Calculated properties

Formula & Symmetry & Method & Mean atomic volume [Å3/atom] \\
\hline
ZrPd2Al & Immm & HSE06 & 16.6 \\
hexagonal AlZnTi4N2 & P-6m2 & LDA & 12.5 \\
monoclinic Y4Se3STe2 & C2 & PET-MAD-S 1.6 (machine-learned potential) & 31.9 \\
tetragonal LiPt2Y & I4/mmm & r2SCAN & 17.6 \\